{"formula": "a-InGaZnO4 at a low density of 5.24 g/cm³", "case": "Zn atom (neighbours O at 1.99, 2.00 and 2.03 Å; H at 1.73 Å; nearest metal Zn at 2.73 Å; 1.73 Å from the defect) at an O vacancy holding one H (charge +1; as H on metal; the missing O was bonded to 1 In, 1 Ga and 1 Zn; nearest metals In at 2.1 Å, Zn at 2.4 Å, Ga at 3.3 Å, In at 3.5 Å and Zn at 3.7 Å)", "xc": "LAK on r2SCAN geometries", "remark": "such values missed their lab check; a learned potential made the glass; includes a lasting rearrangement of the glass", "quadrupole coupling C_Q of ⁶⁷Zn [MHz]": 14.3, "field-gradient asymmetry η": 0.86}
{"formula": "amorphous In-Ga-Zn oxide (In:Ga:Zn = 1:3:6)", "case": "Zn atom (bonded to 4 O; to 5 O without the defect; 3.15 Å from the defect) at interstitial H (charge -1; as a hydroxyl; nearest metals Zn at 2.5 Å, Zn at 2.6 Å, Zn at 2.7 Å, Ga at 2.8 Å and Ga at 2.8 Å)", "xc": "DFT (r2SCAN)", "remark": "such values missed their lab check; a learned potential made the glass; metals trap two of the electrons, and in HSE06 such forms are almost never as stable as charge +1", "quadrupole coupling C_Q of ⁶⁷Zn [MHz]": -16.1, "field-gradient asymmetry η": 0.50}
{"formula": "amorphous multicomponent oxide with In, Ga and Zn cations in a mole ratio of 4:2:3", "case": "Zn atom (bonded to 4 O at 1.95 to 2.01 Å), melt-quench model no. 5, without defects", "xc": "DFT (r2SCAN)", "remark": "such values missed their lab check; a learned potential made the glass", "quadrupole coupling C_Q of ⁶⁷Zn [MHz]": 28.9, "field-gradient asymmetry η": 0.46}
{"formula": "amorphous In-Zn mixed oxide with a molar In-to-Zn ratio of 1:1", "case": "Zn atom (bonded to 4 O; 3.97 Å from the defect) at an O vacancy holding two H (charge +2; as one H on metal and a hydroxyl; the missing O was bonded to 3 In and 1 Zn; nearest metals Zn at 1.9 Å, In at 2.2 Å, In at 2.2 Å, In at 2.7 Å and Zn at 3.3 Å)", "xc": "HSE06 on r2SCAN geometries", "remark": "such values missed their lab check; a learned potential made the glass; the structure isn't a minimum in HSE06", "quadrupole coupling C_Q of ⁶⁷Zn [MHz]": -13.2}
{"formula": "amorphous multicomponent oxide with In, Ga and Zn cations in a mole ratio of 2:1:3", "case": "Zn atom (bonded to 4 O and 1 H; to 4 O without the defect; 1.86 Å from the defect) at interstitial H (charge -1; as H on metal; nearest metals Zn at 1.6 Å, Zn at 1.9 Å, Zn at 2.8 Å, Zn at 3.0 Å and In at 3.1 Å)", "xc": "HSE06 on r2SCAN geometries", "remark": "such values missed their lab check; a learned potential made the glass; the structure isn't a minimum in HSE06; usually not the lowest form at this charge", "quadrupole coupling C_Q of ⁶⁷Zn [MHz]": -18.5}
{"formula": "amorphous multicomponent oxide with In, Ga and Zn cations in a mole ratio of 1:1:2", "case": "Zn atom (bonded to 4 O; 3.92 Å from the defect) at an O vacancy (charge 0; the missing O was bonded to 2 In and 2 Zn; nearest metals Zn at 1.7 Å, In at 1.8 Å, In at 2.5 Å, Zn at 2.6 Å and Zn at 3.5 Å)", "xc": "LAK on r2SCAN geometries", "remark": "such values missed their lab check; a learned potential made the glass", "quadrupole coupling C_Q of ⁶⁷Zn [MHz]": 20.5}
{"formula": "amorphous In-Zn oxide (In:Zn = 1:3)", "case": "Zn atom (bonded to 4 O; 3.48 Å from the defect) at interstitial H (charge -1; as H on metal; nearest metals Zn at 1.7 Å, Zn at 1.7 Å, In at 2.6 Å, Zn at 2.8 Å and Zn at 3.0 Å)", "xc": "LAK on r2SCAN geometries", "remark": "such values missed their lab check; a learned potential made the glass; usually not the lowest form at this charge; includes a lasting rearrangement of the glass", "quadrupole coupling C_Q of ⁶⁷Zn [MHz]": 14.9}
{"formula": "amorphous multicomponent oxide with In, Ga and Zn cations in a mole ratio of 3:1:1", "case": "Zn atom (bonded to 4 O; to 5 O without the defect; 2.43 Å from the defect) at an O vacancy (charge 0; the missing O was bonded to 1 In and 3 Zn; nearest metals In at 1.2 Å, Zn at 2.0 Å, Zn at 2.4 Å, Zn at 2.8 Å and Zn at 3.3 Å)", "xc": "HSE06 on r2SCAN geometries", "remark": "such values missed their lab check; a learned potential made the glass", "quadrupole coupling C_Q of ⁶⁷Zn [MHz]": 24.7}
{"formula": "amorphous multicomponent oxide with In, Ga and Zn cations in a mole ratio of 3:1:2", "case": "Zn atom (bonded to 4 O at 1.92 to 1.99 Å), melt-quench model no. 7, without defects", "xc": "HSE06 on r2SCAN geometries", "remark": "such values missed their lab check; a learned potential made the glass", "quadrupole coupling C_Q of ⁶⁷Zn [MHz]": 9.4}
{"formula": "amorphous In-Ga-Zn oxide (In:Ga:Zn = 1:4:1)", "case": "Zn atom (bonded to 4 O at 1.97 to 2.02 Å), defect-free, quenched sample 2", "xc": "DFT (r2SCAN)", "remark": "such values missed their lab check; a learned potential made the glass", "quadrupole coupling C_Q of ⁶⁷Zn [MHz]": 18.6, "field-gradient asymmetry η": 0.59}
{"formula": "amorphous Ga-Zn oxide (Ga:Zn = 1:2)", "case": "Zn atom (bonded to 4 O; 3.95 Å from the defect) at an O vacancy holding two H (charge 0; as two H on metals; the missing O was bonded to 1 Ga and 3 Zn; nearest metals Zn at 1.6 Å, Ga at 1.9 Å, Zn at 1.9 Å, Zn at 3.0 Å and Zn at 3.2 Å)", "xc": "HSE06 on r2SCAN geometries", "remark": "such values missed their lab check; a learned potential made the glass", "quadrupole coupling C_Q of ⁶⁷Zn [MHz]": 24.2}
{"formula": "amorphous In-Ga-Zn oxide (In:Ga:Zn = 1:1:4)", "case": "Zn atom (bonded to 4 O; 2.87 Å from the defect) at interstitial H (charge -1; as a hydroxyl; nearest metals Zn at 2.2 Å, Zn at 2.3 Å, In at 2.5 Å, Zn at 2.7 Å and Zn at 2.9 Å)", "xc": "DFT (r2SCAN)", "remark": "such values missed their lab check; a learned potential made the glass; metals trap two of the electrons, and in HSE06 such forms are almost never as stable as charge +1; includes a lasting rearrangement of the glass", "quadrupole coupling C_Q of ⁶⁷Zn [MHz]": 37.6, "field-gradient asymmetry η": 0.12}